Calculations on Ti4Zr4Bi3Sb [Amm2] with r2SCAN (remark: doubtful: the cell and its end members may not have kept one structure) yield an energy of mixing from TiZrBi and TiZrSb in the I4/mmm structure of 3.514 meV/atom.
With PBEsol, we obtain for Ti2Zr2BiSb [Cmcm] (remark: doubtful: the cell and its end members may not have kept one structure) an energy of mixing from TiZrBi and TiZrSb in the I4/mmm structure of 4.774 meV/atom.